Simulation summary

Q: What does r2SCAN give for C2Mn3Sc (Amm2, no. 38)?
A: The nearest-neighbour bond length d(Mn–C) is 1.95 angstrom and the nearest-neighbour bond length d(Sc–C) is 2.28 angstrom.

Task: estimate the r2SCAN result for Ag4Zn3 (P6/mmm, no. 191).
Answer: shortest Zn–Zn distance 2.48 angstrom and shortest Ag–Ag distance 2.60 angstrom

Task: estimate the r2SCAN result for Ba2CaPd4Ge3 (P-4m2).
Answer: nearest-neighbour bond length d(Pd–Ge) 2.56 angstrom, nearest-neighbour bond length d(Ca–Pd) 2.81 angstrom and nearest-neighbour bond length d(Ba–Pd) 3.40 angstrom

Q: What does r2SCAN give for AsLaO (P2_1/m, no. 11)?
A: The nearest-neighbour bond length d(La–O) is 2.38 angstrom and the shortest As–As distance is 2.48 angstrom.

Q: What does r2SCAN give for Al2Cu2Zn (Pmmn, no. 59)?
A: The nearest-neighbour bond length d(Cu–Al) is 2.46 angstrom and the nearest-neighbour bond length d(Cu–Zn) is 2.46 angstrom.

Q: What does r2SCAN give for YCu3Si2 (C2/m)?
A: The shortest Si–Si distance is 2.30 angstrom, the nearest-neighbour bond length d(Cu–Si) is 2.33 angstrom and the nearest-neighbour bond length d(Y–Si) is 2.95 angstrom.

Q: What does r2SCAN give for La2Ir (Pnma)?
A: The nearest-neighbour bond length d(La–Ir) is 2.88 angstrom.

Q: What does r2SCAN give for CaRh3Sc2 (P4/mmm, no. 123)?
A: The nearest-neighbour bond length d(Sc–Rh) is 2.71 angstrom and the nearest-neighbour bond length d(Ca–Rh) is 3.00 angstrom.

Q: What does r2SCAN+rVV10 give for Cl2Cs2F2Pd (Cmmm, no. 65)?
A: The nearest-neighbour bond length d(Pd–F) is 1.98 angstrom, the nearest-neighbour bond length d(Pd–Cl) is 2.31 angstrom and the nearest-neighbour bond length d(Cs–F) is 3.04 angstrom.

Task: estimate the r2SCAN+rVV10 result for C6H18FeHgN4Sb2Se5 (P-1, no. 2).
Answer: nearest-neighbour bond length d(N–H) 1.02 angstrom, nearest-neighbour bond length d(H–C) 1.09 angstrom, nearest-neighbour bond length d(N–C) 1.47 angstrom, nearest-neighbour bond length d(N–Fe) 2.09 angstrom, nearest-neighbour bond length d(Fe–Se) 2.50 angstrom and nearest-neighbour bond length d(H–Se) 2.53 angstrom

Task: estimate the r2SCAN+rVV10 result for Cr2Na3PaTe6 (C2/m, no. 12).
Answer: nearest-neighbour bond length d(Cr–Te) 2.86 angstrom, nearest-neighbour bond length d(Pa–Te) 3.03 angstrom and nearest-neighbour bond length d(Na–Te) 3.10 angstrom

Task: estimate the r2SCAN+U+rVV10 result for Cl9CsMn4 (I4_1/a, no. 88).
Answer: nearest-neighbour bond length d(Mn–Cl) 2.46 angstrom and nearest-neighbour bond length d(Cs–Cl) 3.68 angstrom

Task: estimate the r2SCAN result for Ag2LaZn2 (I4/mmm, no. 139).
Answer: shortest Zn–Zn distance 2.52 angstrom, nearest-neighbour bond length d(Ag–Zn) 2.65 angstrom and nearest-neighbour bond length d(La–Zn) 3.30 angstrom

Task: estimate the r2SCAN result for Ni14AlGe (P4/mmm).
Answer: shortest Ni–Ni distance 2.46 angstrom, nearest-neighbour bond length d(Ni–Al) 2.48 angstrom and nearest-neighbour bond length d(Ni–Ge) 2.48 angstrom

Task: estimate the r2SCAN result for NiYZn11 (C2/m, no. 12).
Answer: nearest-neighbour bond length d(Ni–Zn) 2.49 angstrom, shortest Zn–Zn distance 2.50 angstrom and nearest-neighbour bond length d(Y–Zn) 3.08 angstrom

Q: What does r2SCAN+rVV10 give for Br3Fr2Li (Cmcm, no. 63)?
A: The nearest-neighbour bond length d(Li–Br) is 2.52 angstrom and the nearest-neighbour bond length d(Fr–Br) is 3.67 angstrom.

Q: What does r2SCAN give for NaZn5 (P6/mmm, no. 191)?
A: The shortest Zn–Zn distance is 2.59 angstrom and the nearest-neighbour bond length d(Na–Zn) is 3.02 angstrom.

Task: estimate the r2SCAN result for LaRuZn4 (Cmmm).
Answer: shortest Zn–Zn distance 2.47 angstrom, nearest-neighbour bond length d(Ru–Zn) 2.52 angstrom and nearest-neighbour bond length d(La–Ru) 2.63 angstrom

Task: estimate the r2SCAN result for Ba4LaZr3O12 (Im-3m).
Answer: nearest-neighbour bond length d(Zr–O) 2.02 angstrom, nearest-neighbour bond length d(La–O) 2.28 angstrom and nearest-neighbour bond length d(Ba–O) 3.04 angstrom

Q: What does r2SCAN give for NiGe (P6/mmm)?
A: The nearest-neighbour bond length d(Ni–Ge) is 2.43 angstrom.

Task: estimate the r2SCAN+rVV10 result for Sr2AgN (R-3m).
Answer: nearest-neighbour bond length d(Sr–N) 2.60 angstrom and nearest-neighbour bond length d(Sr–Ag) 3.33 angstrom

Task: estimate the r2SCAN result for Cr2Na2Se6Si (C2/m, no. 12).
Answer: nearest-neighbour bond length d(Si–Se) 2.45 angstrom, nearest-neighbour bond length d(Cr–Se) 2.54 angstrom and nearest-neighbour bond length d(Na–Se) 2.97 angstrom

Task: estimate the r2SCAN+rVV10 result for BaMnPbSe3 (Cmcm, no. 63).
Answer: nearest-neighbour bond length d(Mn–Se) 2.51 angstrom, nearest-neighbour bond length d(Pb–Se) 3.02 angstrom and nearest-neighbour bond length d(Ba–Se) 3.32 angstrom

Task: estimate the r2SCAN+rVV10 result for C14H18CuN4O14 (P-1, no. 2).
Answer: nearest-neighbour bond length d(H–O) 0.97 angstrom, nearest-neighbour bond length d(H–C) 1.08 angstrom, nearest-neighbour bond length d(C–O) 1.22 angstrom, nearest-neighbour bond length d(N–O) 1.23 angstrom, nearest-neighbour bond length d(N–C) 1.34 angstrom and shortest C–C distance 1.38 angstrom